perturbation theory (r2SCAN) predicts that UBi6O12 (R-3, #148) (temperature: 900, bands: hse06, carriers: electrons, doping: 19) has a high-frequency dielectric constant ε∞ used in the AMSET calculation of 5.5. perturbation theory (r2SCAN) gives Mo2W4Hg3Se12 (C2/m, #12) (temperature: 600, bands: hse06, carriers: electrons, doping: 19) a high-frequency dielectric constant ε∞ used in the AMSET calculation of 13.7.